{"formula": "LaPtAlSi₂", "sg": "I4mm, No. 107", "xc": "BEEF-vdW", "density of states within about 0.2 eV of the Fermi level [states/eV per atom]": 0.369}
{"formula": "Ni3Si", "sg": "Pm-3m", "case": "(311) surface, 4.2 Å film", "xc": "PBEsol", "work function [eV]": 4.98}
{"formula": "Ti8N4O", "sg": "P-4m2", "xc": "LDA", "density of states within about 0.4 eV of the Fermi level [states/eV per atom]": 0.615}
{"formula": "Ba₃Cr₂S₆", "sg": "R3̄c, No. 167", "case": "N incorporated on the S sublattice, site fraction 1/24", "xc": "PBEsol", "remark": "not the ground state", "net spin moment of the cell [μB]": 21, "largest spin moment on one atom [μB]": 2.966}
{"formula": "CdHg₂S₃", "sg": "Imm2, No. 44", "case": "(010)-oriented surface, 12.4 Å thick film", "xc": "HSE06", "mean distance to the nearest neighbour [Å]": 2.503, "distance between the film's outermost nuclei [Å]": 10.70, "shortest distance between two atoms [Å]": 2.464}
{"formula": "Pd15PtGe8Si8", "sg": "I4mm", "xc": "r2SCAN", "lattice constant a [Å]": 9.742, "lattice constant c [Å]": 10.11}
{"formula": "ordered ScSi₀.₇₅Ge₀.₂₅", "sg": "Cm, No. 8", "xc": "r2SCAN", "density of states within about 0.4 eV of the Fermi level [states/eV per atom]": 0.486, "energy of mixing from ScSi and ScGe in the Cmcm structure [meV/atom]": 4.687}
{"formula": "Y₆BSe₃S₂", "sg": "C2/m, No. 12", "xc": "MACE-MPA-0 (machine-learned potential)", "shear modulus (Hill average) [GPa]": 47.50, "Young's modulus (Hill average) [GPa]": 117.2, "Poisson's ratio (Hill average)": 0.233, "longitudinal speed of sound in a polycrystal [km/s]": 5.120, "transverse speed of sound in a polycrystal [km/s]": 3.020, "elastic Debye temperature [K]": 353.1}
{"formula": "MnPtSe4", "sg": "C2/m", "xc": "TM", "remark": "not the ground state; doubtful: it includes the strain energy of another functional's geometry", "formation energy [eV per atom]": -0.42}
{"formula": "ordered AgGaS₀.₅Te₁.₅", "sg": "C2, No. 5", "case": "As incorporated on the Te sublattice (site 1 of 2), site fraction 1/12", "xc": "HSE06", "calculated widest gap near the Fermi level [eV]": 0.707, "calculated gap between filled and empty levels [eV]": 0.491, "net spin moment of the cell [μB]": 1, "largest spin moment on one atom [μB]": 0.304}
{"formula": "K₄Cu₂SbBi", "sg": "Amm2, No. 38", "xc": "N12", "remark": "doubtful", "hole mass (harmonic mean over directions) [m_e]": 0.600}
{"formula": "PbAt2", "sg": "C2/m", "case": "Br substituting for At, 1 in 24", "xc": "LDA", "substitution energy [eV]": -0.70}
{"formula": "SrAgAl₆", "sg": "P4/mmm, No. 123", "xc": "rSCAN", "density of states within about 0.4 eV of the Fermi level [states/eV per atom]": 0.250}
{"formula": "Ta5Mn4Rh", "sg": "P4/mmm", "case": "(101) surface, 11.8 Å film", "xc": "r2SCAN", "work function [eV]": 4.02}
{"formula": "NbPdGa", "sg": "I4mm, No. 107", "case": "(110)-oriented surface, 8.2 Å thick film", "xc": "PBEsol", "work function [eV]": 4.34}
{"formula": "Cs₂RbAsF₆", "sg": "Fm3̄m, No. 225", "case": "(110)-oriented surface, 13.3 Å thick film", "xc": "HISS+SOC", "electron affinity [eV]": 0.96}
{"formula": "ZrTeS₄", "case": "Sb incorporated on the Te sublattice in a sheet, site fraction 1/6", "xc": "PBEsol", "remark": "doubtful", "substitution energy [eV]": -0.47}
{"formula": "CaMg₂Cu₄", "sg": "I4/mcm, No. 140", "case": "(100)-oriented surface, 7.7 Å thick film", "xc": "r2SCAN", "remark": "doubtful", "density of states within about 0.2 eV of the Fermi level [states/eV per atom]": 0.340}
{"formula": "PrFe₄As₁₂", "sg": "Im3̄, No. 204", "xc": "PBEsol", "largest spin moment on one atom [μB]": 1.898, "measured": "ordered moment = 1.59 μB (filled skutterudite, for Pr, 2 K, in 0.5 T along [001])"}
{"formula": "YCr₂O₆", "sg": "P3̄1m, No. 162", "case": "(101̄1)-oriented surface, 12.7 Å thick film", "xc": "HSE06", "ionization energy [eV]": 6.48}
{"formula": "MnNi₂Zn", "sg": "I4/mmm, No. 139", "case": "(100)-oriented surface, 3.7 Å thick film", "xc": "WC", "remark": "doubtful: it includes the strain energy of another functional's geometry", "surface energy [J/m²]": 2.43}
{"formula": "Nb₈Fe", "sg": "Fmmm, No. 69", "case": "(001)-oriented surface, 13.6 Å thick film", "xc": "PBEsol", "mean distance to the nearest neighbour [Å]": 2.691, "distance between the film's outermost nuclei [Å]": 11.27, "shortest distance between two atoms [Å]": 2.621}
{"formula": "MoPt5Cu4", "sg": "P4/mmm", "case": "(110) surface, 7.8 Å film", "xc": "r2SCAN", "work function [eV]": 5.09}
{"formula": "YSc₂In₃N₆", "sg": "P4mm, No. 99", "case": "neutral In antisite on the Y site, simulation box of 48 atoms", "xc": "r2SCAN", "calculated widest gap near the Fermi level [eV]": 0.863, "calculated gap between filled and empty levels [eV]": 0.863}